Compound  Space group  Theory  Remark  Energy relative to the ordered Imm2 structure [meV per atom]
Al<sub>3</sub>PAs<sub>2</sub>  #8  SCAN  doubtful: it includes the strain energy of another functional's geometry  2.112